First-principles data

Calculations on Si5C3 (R3m, No. 160) ([0001] axis strained uniaxially by -1%) with PBEsol yield a density of states within about 0.2 eV of the Fermi level of 0.189 states/eV per atom, an energy relative to the unstrained cell of 1.365 meV/atom and a uniaxial stress, positive in tension of -2.810 GPa.

With M06-SX, we obtain for SrMg2PtGa (I4mm, No. 107) a density of states within about 0.2 eV of the Fermi level of 0.391 states/eV per atom.

With OFR2, we obtain for HfIn2Sn (I-4m2) a density of states within about 0.2 eV of the Fermi level of 0.359 states/eV per atom and a mean Fermi velocity of 5.768 10⁵ m/s.

With LAK, we obtain for CdWN2 (P63/mmc) a density of states within about 0.2 eV of the Fermi level of 0.106 states/eV per atom.

With LDA, we obtain for MnIn (P6/mmm) (-1% uniaxial strain along [11-20]) a density of states within about 0.2 eV of the Fermi level of 1.205 states/eV per atom, a spin polarisation near the Fermi level of -59.10 % and a largest spin moment on one atom of 3.181 μB.

With PBEsol, we obtain for CaCu2As2 (I4/mmm) a density of states within about 0.2 eV of the Fermi level of 0.377 states/eV per atom, a Drude plasma energy (mean over directions) of 4.507 eV, a Drude plasma energy (in the basal plane) of 4.325 eV, a Drude plasma energy (along c) of 4.850 eV, a resistivity times mean free path, ρλ (mean over directions) of 14.77 10⁻¹⁶ Ω m² and a resistivity times mean free path, ρλ (in the basal plane) of 16.51 10⁻¹⁶ Ω m².

With LDA+SOC, we obtain for ordered Sn0.25Si0.75 (P-6m2, No. 187) a density of states within about 0.2 eV of the Fermi level of 0.119 states/eV per atom.

With HSE12s, we obtain for MgPtCuGa (F-43m, No. 216) a density of states within about 0.2 eV of the Fermi level of 0.246 states/eV per atom and a mean Fermi velocity of 12.93 10⁵ m/s.

With MVS, we obtain for Li3Ga (Fm-3m, No. 225) a density of states within about 0.2 eV of the Fermi level of 0.367 states/eV per atom and a mean Fermi velocity of 8.822 10⁵ m/s.

Calculations on Sc2ZnIn (Fm-3m, No. 225) with BEEF-vdW yield a density of states within about 0.2 eV of the Fermi level of 0.831 states/eV per atom and a mean Fermi velocity of 2.571 10⁵ m/s.

With rVV10, we obtain for TiMoTaSe6 (P3m1, No. 156) a density of states within about 0.2 eV of the Fermi level of 0.500 states/eV per atom, a shear modulus (Hill average) of 26.73 GPa, a Young's modulus (Hill average) of 66.51 GPa, an elastic constant C11 of 120.1 GPa, an elastic constant C12 of 23.15 GPa and an elastic constant C13 of 21.00 GPa.

Calculations on NbW4Mo (C2/m, No. 12) ([010] axis strained uniaxially by +1.5%) with HSE06 yield a density of states within about 0.2 eV of the Fermi level of 0.290 states/eV per atom, an energy relative to the unstrained cell of 3.985 meV/atom and a uniaxial stress, positive in tension of 5.066 GPa.